Within a mean-field microkinetic model on r2SCAN+rVV10//rev-vdW-DF2 (worse than guessing on published processes), thermal-mode ALD of MoSi2, step 1 MoF6, step 2 SiH4, step 3 H2, on the Si-terminated tetragonal MoSi2(112) growth surface (doses: 10 Pa for 2 s then 100 Pa for 10 s then 100 Pa for 10 s, with 5 s purges) (remark: this model missed its lab check; some by-products' volatility is assumed; saturation is unsure, as dense layers rebuild the surface; self-limited growth, off the film's composition) is found to have a net Si growth per cycle (200 °C) of 0.027 atoms/nm².
thermal ALD of ZrSi2 on Si-terminated ZrSi2(021) (axes c < a < b) from Zr(CH3O)(MeCp)2(CH3), then SiHCl3, then H2 (doses: 10 Pa for 2 s then 100 Pa for 10 s then 100 Pa for 10 s, with 5 s purges) was studied in a mean-field microkinetic model on rev-vdW-DF2 (worse than guessing on published processes) (remark: this model missed its lab check; the model has no sink for the precursor's carbon, so any that stays limits growth; some by-products' volatility is assumed; saturation is unsure, as dense layers rebuild the surface; etching, with solid ZrO2 favoured; that may be false, as this functional puts deposition too far uphill), where its net Si growth per cycle (300 °C) equals -0.31 atoms/nm², its net Zr growth per cycle (300 °C) equals -0.15 atoms/nm², its net Si growth per cycle (400 °C) equals -2.3 atoms/nm² and its net Zr growth per cycle (400 °C) equals -1.2 atoms/nm².
Within a mean-field microkinetic model on r2SCAN+rVV10//rev-vdW-DF2 (worse than guessing on published processes), thermal ALD of Ti5Si3 on Si/Ti-terminated Ti5Si3(0001) from Ti(N(CH3)2)2Cl2, then SiH3CH3 (doses: 10 Pa for 2 s then 100 Pa for 10 s, with 5 s purges) (remark: this model missed its lab check; growth from the precursor alone may be false; the model has no sink for the precursor's carbon, so any that stays limits growth; saturation is unsure, as dense layers rebuild the surface; no growth of Ti5Si3, with solid TiN favoured; that may be false, as this functional puts deposition too far uphill) is found to have a net Si growth per cycle (200 °C) of 0.00 atoms/nm² and a net Ti growth per cycle (200 °C) of 0.00 atoms/nm².
Within a mean-field microkinetic model on rev-vdW-DF2 (worse than guessing on published processes), thermal ALD of TiSi on Si-terminated TiSi(210) (axes b < c < a) from Ti(N(CH3)2)4, then SiH3Cl (doses: 10 Pa for 2 s then 100 Pa for 10 s, with 5 s purges) (remark: this model missed its lab check; growth from the precursor alone may be false; the model has no sink for the precursor's carbon, so any that stays limits growth; saturation is unsure, as dense layers rebuild the surface; no growth of TiSi, with solid SiC favoured; that may be false, as this functional puts deposition too far uphill; not yet steady) is found to have a net Si growth per cycle (200 °C) of 0.19 atoms/nm² and a net Ti growth per cycle (200 °C) of 0.095 atoms/nm².
Within a mean-field microkinetic model on RPBE//rev-vdW-DF2 (worse than guessing on published processes), TiSi2 growth on silicon-terminated C49-TiSi2(021) (indexed with a < c < b) by thermal ALD with sequential Ti(CH3)Cl3 and SiH2I2 pulses (doses: 10 Pa for 2 s then 100 Pa for 10 s, with 5 s purges) (remark: this model missed its lab check; the model has no sink for the precursor's carbon, so any that stays limits growth; some by-products' volatility is assumed; no growth of TiSi2; that may be false, as this functional puts deposition too far uphill) is found to have a net Si growth per cycle (400 °C) of 0.00 atoms/nm² and a net Ti growth per cycle (400 °C) of 0.00 atoms/nm².
Within a mean-field microkinetic model on rev-vdW-DF2 (worse than guessing on published processes), thermal-mode ALD of WSi2, step 1 WO2Cl2, step 2 Si3H8, on the Si-terminated tetragonal WSi2(112) growth surface (doses: 10 Pa for 2 s then 100 Pa for 10 s, with 5 s purges) (remark: this model missed its lab check; some by-products' volatility is assumed; saturation is unsure, as dense layers rebuild the surface; no growth of WSi2, with solid SiO2 favoured; that may be false, as this functional puts deposition too far uphill) is found to have a net Si growth per cycle (300 °C) of 0.00 atoms/nm² and a net W growth per cycle (300 °C) of 0.00 atoms/nm².